(100)-oriented Ta₄AlSi surface in I422, 12.4 Å film; r²SCAN; work function Φ: 3.8 eV
VMnGa in I4mm, neutral vanadium-on-Ga antisite defect, 27-atom cell; r²SCAN; electronic DOS in a window of about ±0.4 eV centered on the Fermi energy: 0.676 states/eV per atom
LaAg₃Zn₂ in P6/mmm, point defect V_Zn×, 36-atom cell; HSE06; electronic DOS in a window of about ±0.4 eV centered on the Fermi energy: 0.491 states/eV per atom
Cs2NbSeCl5 in I4mm; HSE06; a-axis lattice constant: 7.514 angstrom; c-axis length: 10.73 angstrom; mass per unit volume: 3.369 g/cc; mean nearest-neighbour distance: 2.709 angstrom; smallest interatomic separation: 2.316 angstrom
Li₂PdTeO₆ in R3, point defect As_Te, 1 in 4; HSE06; calculated maximum bandgap in the neighbourhood of the Fermi energy: 2.843 eV; calculated ε(lowest unoccupied) − ε(highest occupied): 0.399 eV; net spin magnetic moment per cell: 1 Bohr magnetons; maximum local spin moment: 0.121 Bohr magnetons
SnSi15 in Pmm2; HISS; calculated maximum bandgap in the neighbourhood of the Fermi energy: 1.092 eV; calculated ε(lowest unoccupied) − ε(highest occupied): 1.092 eV
Zr₄InSiC₂ in P-6m2, point defect Zr_In×, 32-atom cell; PBEsol; electronic DOS in a window of about ±0.4 eV centered on the Fermi energy: 0.432 states/eV per atom
Chevrel phase CaMo₆S₈, point defect Cl_S (next to 1 Ca and 3 Mo), 1 in 16; r²SCAN; a-axis lattice constant: 9.242 angstrom; c-axis length: 11.39 angstrom; average nearest-neighbor distance at the 4-coordinate dopant site: 2.551 angstrom; relative change in volume per atom: 0.117 %
CuBi, point defect In_Bi (11-fold site) in a sheet, 1 in 16; optB88-vdW (remark: doubtful); work function Φ: 3.9 eV
(110)-oriented CaLaInGa surface in F-43m, 8.0 Å film; MACE-MPA-0 (machine-learned potential); specific surface energy: 0.7 J m⁻²
Pt3In in P63/mmc, (0001) surface, 4.6 Å film; r²SCAN; specific surface energy: 1.4 J m⁻²
ordered ZrRhSb₀.₇₅As₀.₂₅ in P-43m; r²SCAN; enthalpy of formation: -1.1 eV per atom